The (110) surface of AlFe2Si (Fm-3m) (7.9 Å film) was studied in LDA (remark: doubtful: it includes the strain energy of another functional's geometry), where its surface energy equals 2.68 J/m2.

Within PBEsol, Ga substituting for Ge in a sheet of GeBiSbTe4 (1 in 4) (remark: doubtful: the moment doesn't fit the electron count, so bands are partly filled on this k-mesh) is found to have a net spin moment of the cell of 0.555 μB and a largest spin moment on one atom of 0.048 μB.

Within PBE+D3(BJ), InGaS2 (R3m) is found to have a volume of 23.7 Å³/atom.

Within rSCAN, NaLiMg2V2O8 (Amm2) (remark: doubtful) is found to have a hole mass (harmonic mean over directions) of 2.529 m_e.